Be1 Hg3 Se1 Te3 (#38), under 3 GPa / HSE06 / strong-absorption edge at α = 10 × 10⁴ cm⁻¹ 2.210 eV / 589 nm reflectivity 30.96 % / refractive index n (λ = 589 nm) 3.461 / extinction coefficient k at 589 nm 0.391 / refractive index n (λ = 193 nm) 1.966 / extinction coefficient k at 193 nm 1.909
Se1 Sn1 Te1 Tl2 (#11), fixed K$_2$SnSeTe cell / HSE06 (remark: doubtful) / strong-absorption edge at α = 10 × 10⁴ cm⁻¹ 1.448 eV / 589 nm reflectivity 36.11 %
Al2 Mg1 O6 Sn1 (#164) / r2SCAN+D3(BJ) / strong-absorption edge at α = 10 × 10⁴ cm⁻¹ 5.361 eV / 589 nm reflectivity 8.645 % / refractive index n (λ = 589 nm) 1.827 / extinction coefficient k at 589 nm 0.084 / refractive index n (λ = 193 nm) 1.977 / extinction coefficient k at 193 nm 0.284
Cs1 F3 Yb1 (#221) / r²SCAN / strong-absorption edge at α = 10 × 10⁴ cm⁻¹ 9.226 eV / 589 nm reflectivity 4.813 % / refractive index n (λ = 589 nm) 1.562 / extinction coefficient k at 589 nm 0.000 / refractive index n (λ = 193 nm) 1.682 / extinction coefficient k at 193 nm 0.000
B6NP5 (Pmm2) / HSE06 / strong-absorption edge at α = 10 × 10⁴ cm⁻¹ 4.442 eV / 589 nm reflectivity 23.28 % / refractive index n (λ = 589 nm) 2.865 / extinction coefficient k at 589 nm 0.006 / refractive index n (λ = 193 nm) 4.204 / extinction coefficient k at 193 nm 1.352
Gd2 Nb1 O8 Ta1 (#3) / PBEsol / strong-absorption edge at α = 10 × 10⁴ cm⁻¹ 3.949 eV / 589 nm reflectivity 17.43 % / refractive index n (λ = 589 nm) 2.433 / extinction coefficient k at 589 nm 0.000 / refractive index n (λ = 193 nm) 2.412 / extinction coefficient k at 193 nm 1.011
cesium tin tribromide (CsSnBr$_3$) (#127), fixed CsPbBr$_3$ cell / HSE06 / strong-absorption edge at α = 10 × 10⁴ cm⁻¹ 2.593 eV / 589 nm reflectivity 16.88 % / refractive index n (λ = 589 nm) 2.352 / extinction coefficient k at 589 nm 0.286 / refractive index n (λ = 193 nm) 1.487 / extinction coefficient k at 193 nm 0.674
MgHgGe2P4 (I-4), -2.4% uniaxial strain along [001] / LAK / strong-absorption edge at α = 10 × 10⁴ cm⁻¹ 2.465 eV / 589 nm reflectivity 32.89 % / refractive index n (λ = 589 nm) 3.684 / extinction coefficient k at 589 nm 0.136 / refractive index n (λ = 193 nm) 1.758 / extinction coefficient k at 193 nm 2.399
Li8Se3SO16 (P2) / evGW0@PBEsol / strong-absorption edge at α = 10 × 10⁴ cm⁻¹ 8.427 eV / 589 nm reflectivity 4.725 % / refractive index n (λ = 589 nm) 1.556 / extinction coefficient k at 589 nm 0.000 / refractive index n (λ = 193 nm) 1.674 / extinction coefficient k at 193 nm 0.000
ZnO2 (Pa-3), +3% uniaxial strain along [110] / HSE06 / strong-absorption edge at α = 10 × 10⁴ cm⁻¹ 4.741 eV / 589 nm reflectivity 8.953 % / refractive index n (λ = 589 nm) 1.854 / extinction coefficient k at 589 nm 0.000 / refractive index n (λ = 193 nm) 2.018 / extinction coefficient k at 193 nm 0.259
Mg2 Pb1 Te4 Zn1 (#6), +1.5% uniaxial deformation along [100] / GW (G0W0 from PBEsol) / strong-absorption edge at α = 10 × 10⁴ cm⁻¹ 2.546 eV / 589 nm reflectivity 26.97 % / refractive index n (λ = 589 nm) 3.161 / extinction coefficient k at 589 nm 0.010 / refractive index n (λ = 193 nm) 1.706 / extinction coefficient k at 193 nm 2.149
Cd5 Mg1 S1 Se5 (#156) / r²SCAN / strong-absorption edge at α = 10 × 10⁴ cm⁻¹ 3.024 eV / 589 nm reflectivity 20.02 % / refractive index n (λ = 589 nm) 2.600 / extinction coefficient k at 589 nm 0.206 / refractive index n (λ = 193 nm) 2.540 / extinction coefficient k at 193 nm 1.670
Br1 N1 Pb1 Sr1 (#160) / rev-vdW-DF2 / strong-absorption edge at α = 10 × 10⁴ cm⁻¹ 2.476 eV / 589 nm reflectivity 26.97 % / refractive index n (λ = 589 nm) 3.158 / extinction coefficient k at 589 nm 0.098 / refractive index n (λ = 193 nm) 1.378 / extinction coefficient k at 193 nm 1.827
BaAs3 (P21/c), on the lattice of BaP3 / rMS-RPBEl / strong-absorption edge at α = 10 × 10⁴ cm⁻¹ 1.489 eV / 589 nm reflectivity 42.77 % / refractive index n (λ = 589 nm) 4.157 / extinction coefficient k at 589 nm 1.569 / refractive index n (λ = 193 nm) 1.568 / extinction coefficient k at 193 nm 2.501
Be1 Hg3 S4 (#215), under 2 GPa / HSE06 / strong-absorption edge at α = 10 × 10⁴ cm⁻¹ 3.022 eV / 589 nm reflectivity 19.96 % / refractive index n (λ = 589 nm) 2.591 / refractive index n (λ = 193 nm) 2.525 / extinction coefficient k at 193 nm 1.055
Al5 As4 In1 P2 (#156), -0.5% (0001) biaxial strain / PBEsol / strong-absorption edge at α = 10 × 10⁴ cm⁻¹ 2.488 eV / 589 nm reflectivity 33.95 % / refractive index n (λ = 589 nm) 3.788 / extinction coefficient k at 589 nm 0.123 / refractive index n (λ = 193 nm) 1.183 / extinction coefficient k at 193 nm 2.642